Computed values

| compound | symmetry | functional | result |
|---|---|---|---|
| Zr₂AlGe₃ | Amm2 | r2SCAN | bare conduction-electron plasma energy E_p 3.55 eV; minimum Drude plasma frequency over polarization directions 2.65 eV; lowest plasmon excitation energy 17.64 eV; absorptance averaged over the solar spectrum in the opaque limit 46 %; luminous transmittance T_lum for a 10 nm thin film 19 %; energy width ΔE of the hyperbolic window 0.00 eV |
| V₃O₅F | Pm | r²SCAN+U | mean atomic volume 10.2 Å³/atom |
| Pd5Sn2 | Cccm | r2SCAN | bare conduction-electron plasma energy E_p 3.89 eV; minimum Drude plasma frequency over polarization directions 3.45 eV; Q_LSP (−ε′/ε″) at 633 nm 0.38; absorptance averaged over the solar spectrum in the opaque limit 36 %; luminous transmittance T_lum for a 10 nm thin film 27 %; energy width ΔE of the hyperbolic window 0.00 eV |
| Y8NiAu2 | C2/m | r2SCAN | average atomic basin volume of yttrium from Bader analysis 21.3 Å^3; average atomic basin volume of nickel from Bader analysis 39.5 Å^3; average atomic basin volume of gold from Bader analysis 41.9 Å^3 |
| Ba₃Pd₂Ag₇ | R3̄m | r2SCAN | reflectance at 450 nm 47 %; reflectance at 550 nm 51 %; reflectance at 633 nm 56 %; reflectance at 650 nm 57 % |
| Na₆(SO₄)₂ClF | Fm3̄m | r2SCAN | 3p orbital population per S atom (occupied states) 1.2; S 3p-band center vs. VBM (occupied states) -5.78 eV; 3p orbital population per Cl atom (occupied states) 5.8; Cl 3p-band center vs. VBM (occupied states) -1.56 eV; 2p orbital population per O atom (occupied states) 5.0; O 2p-band center vs. VBM (occupied states) -2.44 eV |
| MgCu₆Ga₆ | Immm | r2SCAN | 3d orbital population per Cu atom (occupied states) 9.7; DOS-weighted average of E − E_F over occupied Cu 3d states -3.77 eV; 4s orbital population per Ga atom (occupied states) 1.3; DOS-weighted average of E − E_F over occupied Ga 4s states -6.60 eV; 4p orbital population per Ga atom (occupied states) 2.5; DOS-weighted average of E − E_F over occupied Ga 4p states -4.02 eV |
| TlCa₂PuBr₈ | P2/m | r²SCAN+rVV10 | separation of the two highest valence bands in the VBM spin channel 0.13 eV; splitting between the highest spin-up and highest spin-down valence states 0.51 eV |
| double perovskite Sr₂NiUO₆ | - | r²SCAN+U shifted to the HSE06 gap | long-wavelength refractive index 2.06; high-frequency dielectric constant 4.25; refractive index at 589 nm 2.12; double refraction at long wavelengths 0.013; birefringence (λ = 589 nm) 0.014; V_d 26 |
| MgPdZn₁₁ | C2/m | r2SCAN | density of electronic states at ε_F 0.29 per eV per atom |
| FeIr₂ | P3̄m1 | r2SCAN | N(E_F) including spin-orbit coupling 1.10 per eV per atom; E_coh (SOC) 5.85 eV per atom |
| Ag₄ZnGa₃ | Immm | r2SCAN | color coordinate L* 92; CIELAB a* (+ red, − green) 0.00; colour coordinate b* 0.00; C* 1 |